Computed values

C2H4 adsorbed on Mo(110)-(2×1)-O with 0.5 ML O in threefold hollows, undissociated, 0.89 molecules/nm² by r2SCAN+rVV10 (remark: a bond of the surface opens) → shortest bond length between an C atom of the adsorbate and an Mo atom of the surface 2.20 angstrom, largest C-C bond length change, adsorbed minus free molecule 0.171 angstrom, largest C-H bond length change, adsorbed minus free molecule 0.025 angstrom